{"compound": "PbMoO3Se", "space_group": "Amm2", "method": "GGA-PBEsol", "DOS within ~0.2 eV of EF [states/eV per atom]": 0.219, "spin polarization near EF [%]": 13.49, "largest on-site spin moment [μ_B]": 0.140}
{"compound": "AuAg2Pd2 intermetallic", "space_group": "Aea2, #41", "method": "r²SCAN", "DOS within ~0.2 eV of EF [states/eV per atom]": 0.407}
{"compound": "tetragonal SrCuO2", "method": "r²SCAN", "remark": "doubtful", "DOS within ~0.2 eV of EF [states/eV per atom]": 0.167}
{"compound": "VIr3 intermetallic", "space_group": "Pm-3m, #221", "method": "DFT-LDA", "DOS within ~0.2 eV of EF [states/eV per atom]": 0.568, "mean Fermi speed [10⁵ m/s]": 4.721}
{"compound": "rock-salt SiC", "space_group": "Fm-3m, #225", "method": "GGA-PBE", "DOS within ~0.2 eV of EF [states/eV per atom]": 0.153, "mean Fermi speed [10⁵ m/s]": 4.992, "energy relative to the R3m phase [meV atom⁻¹]": 743.2}
{"compound": "Mo", "space_group": "Im-3m", "method": "AM05", "DOS within ~0.2 eV of EF [states/eV per atom]": 0.613, "mean Fermi speed [10⁵ m/s]": 8.099}
{"compound": "bismuth vanadium sulfide BiVS4", "space_group": "P-6m2, #187", "method": "r²SCAN", "DOS within ~0.2 eV of EF [states/eV per atom]": 0.511, "spin polarization near EF [%]": 18.47, "largest on-site spin moment [μ_B]": 1.179}
{"compound": "Pt6ZnSn intermetallic", "space_group": "P4/mmm, #123", "system": "+2.4% uniaxial strain along [001], other dimensions held", "method": "GGA-PBEsol", "DOS within ~0.2 eV of EF [states/eV per atom]": 0.712, "strain energy Es [meV atom⁻¹]": 8.909, "stress along the uniaxial loading direction (positive for tension) [GPa]": 7.318}
{"compound": "titanium vanadium silicide TiVSi2", "space_group": "R-3m, #166", "method": "GGA-PBE", "DOS within ~0.2 eV of EF [states/eV per atom]": 0.673, "mean Fermi speed [10⁵ m/s]": 2.784}
{"compound": "tantalum vanadium carbide TaVC2", "space_group": "P-6m2, #187", "system": "+1% uniaxial strain along [0001]", "method": "GGA-PBE", "DOS within ~0.2 eV of EF [states/eV per atom]": 0.488, "strain energy Es [meV atom⁻¹]": 1.022, "stress along the uniaxial loading direction (positive for tension) [GPa]": 3.402}
{"compound": "ZrMoMn2Ru4", "space_group": "R-3m", "system": "-0.75% biaxial strain in the (0001) plane", "method": "DFT-LDA", "DOS within ~0.2 eV of EF [states/eV per atom]": 0.780, "spin polarization near EF [%]": 49.93, "largest on-site spin moment [μ_B]": 3.162}
{"compound": "ordered Si0.5Sn0.5", "space_group": "Fm-3m, #225", "system": "+1.5% biaxial strain in the (001) plane, other dimensions held", "method": "GGA-PBE", "DOS within ~0.2 eV of EF [states/eV per atom]": 0.555, "mean Fermi speed [10⁵ m/s]": 12.47, "strain energy Es [meV atom⁻¹]": 5.841, "direction-averaged in-plane stress σip (positive for tension) [GPa]": 2.575}
{"compound": "lithium silver fluoride LiAgF3", "space_group": "R3c, #161", "method": "GGA-PBE", "DOS within ~0.2 eV of EF [states/eV per atom]": 0.501}
{"compound": "beta-Sn", "method": "vdW-DF-cx", "DOS within ~0.2 eV of EF [states/eV per atom]": 0.473, "mean Fermi speed [10⁵ m/s]": 12.78}
{"compound": "mercury cadmium antimonide HgCdSb", "space_group": "F-43m, #216", "system": "on the lattice of AgCdSb", "method": "LDA (VWN)", "DOS within ~0.2 eV of EF [states/eV per atom]": 0.484, "mean Fermi speed [10⁵ m/s]": 9.340}
{"compound": "Au", "space_group": "Im-3m", "method": "PW91", "DOS within ~0.2 eV of EF [states/eV per atom]": 0.271, "mean Fermi speed [10⁵ m/s]": 14.60}
{"compound": "TiPbS2Se2", "space_group": "P3m1", "method": "rev-vdW-DF2", "DOS within ~0.2 eV of EF [states/eV per atom]": 0.317}
{"compound": "Mg2Sn2Se3S", "space_group": "I4/mmm, #139", "system": "at 1 GPa", "method": "DFT-LDA", "remark": "doubtful", "DOS within ~0.2 eV of EF [states/eV per atom]": 0.079}
{"compound": "L10 MnGa", "space_group": "P4/mmm", "system": "+1.5% biaxial strain in the (001) plane, other dimensions held", "method": "DFT-LDA", "DOS within ~0.2 eV of EF [states/eV per atom]": 0.502, "mean Fermi speed [10⁵ m/s]": 4.873, "spin polarization near EF [%]": -30.41, "largest on-site spin moment [μ_B]": 2.725}
{"compound": "TaMoSe4", "space_group": "P-6m2", "system": "+2.4% uniaxial strain along [1-100], other dimensions held", "method": "PBE+D3(BJ)", "DOS within ~0.2 eV of EF [states/eV per atom]": 0.436, "strain energy Es [meV atom⁻¹]": 5.948, "stress along the uniaxial loading direction (positive for tension) [GPa]": 3.830}
{"compound": "Pb3GeSn2", "space_group": "Imm2, #44", "method": "DFT-LDA", "DOS within ~0.2 eV of EF [states/eV per atom]": 0.252}
{"compound": "Ga2NP", "space_group": "R3m", "method": "r²SCAN", "DOS within ~0.2 eV of EF [states/eV per atom]": 0.060}
{"compound": "VOCl", "system": "sheet", "method": "WC", "DOS within ~0.2 eV of EF [states/eV per atom]": 0.880, "spin polarization near EF [%]": 100, "largest on-site spin moment [μ_B]": 1.820}
{"compound": "NbZrCN", "space_group": "R3m, #160", "method": "rev-vdW-DF2", "DOS within ~0.2 eV of EF [states/eV per atom]": 0.335, "mean Fermi speed [10⁵ m/s]": 6.591}